Computed values

| Crystal | System | Method | Remark | Lattice constant along the metal-oxygen chain axis [Å] | Lattice constant along the halogen-bridged axis [Å] | Vertical centre-to-centre distance between the highest and lowest atoms [Å] | Metal dimerization (long minus short metal-metal distance across the halogen bridges) [Å] | in-plane dipole moment per unit area (2D polarization) [pC/m] | Metal-ion effective charge averaged over its polar off-centering [e] |
|---|---|---|---|---|---|---|---|---|---|
| monolayer NbOCl2 (NbOI2 type) | at +2% strain along the metal-oxygen chain axis with the other axis held, relaxed from a polar start | r2SCAN+rVV10 | not checked against measurements | 3.943 | 6.680 | 3.89 | 0.822 | 201 | 9.1 |
| an NbOI2-type monolayer of NbOI2 | relaxed from a polar start | PBEsol | not checked against measurements | 3.860 | 7.466 | 4.55 | 1.245 | 45 | 10.4 |